Calculated properties

compound & system & theory & remark & result \\
\hline
GaN(0001), with three F for every four top Ga atoms & ligand transfer F* + TiCl4 → Cl* + TiFCl3, which hands Cl to a top Ga atom (originally bonded to 3 N and 3 F), 1.40 nm² cell & r²SCAN+rVV10 & other bonds change too; the polar slab has an unscreened field; the saddle may be that of another motion & Bader atomic charge of the reacting fluorine atom in the transition-state structure -0.75 e; Bader atomic charge of the reacting titanium atom in the transition-state structure 2.14 e; Bader atomic charge of the reacting chlorine atom in the transition-state structure -0.62 e \\
ZnF$_2$(110) carrying one additional ZnF$_2$ formula unit & ligand transfer F* + AlCl(CH3)2 → CH3* + AlFCl(CH3), which hands CH3 to the added Zn atom (originally bonded to 5 F), 1.65 nm² supercell & r²SCAN+rVV10 & - & Bader atomic charge of the reacting fluorine atom in the transition-state structure -0.88 e; Bader atomic charge of the reacting aluminum atom in the transition-state structure 2.45 e; Bader atomic charge of the reacting carbon atom in the transition-state structure -0.48 e \\